Simulation summary

compound, space group, theory, remark, average volume per atom [Å³/atom]
AuInTe2, P3m1, PBEsol, -, 32.7
Cu2InAlO4, C2/m, PBEsol, -, 11.7
HfZrO4, P2_1, SevenNet-l3i5 (machine-learned potential), -, 12.0
CaPbTi2O6, Pmm2, PBEsol, -, 12.6
Hf2ZrS4Se2, Cm, PET-OMat-S+D3(BJ) (machine-learned potential), -, 22.6
Bi2BrI5, Cm, PBE+D3(BJ), -, 41.4
SnGeSe4, P2_1/c, PBEsol, -, 25.8
ScInGaAlO6, Cm, LDA, -, 10.6
Au4As5P, Cm, PBEsol, -, 21.4
Ga2NAs, P3m1, PBE, -, 17.4
AlW2, Fmmm, EAM (force field), doubtful: it relaxed to a cell whose proportions differ from the given one's by over 8%, 16.7
Sn3ZnO4, Pmm2, PBE+D3(BJ), -, 17.4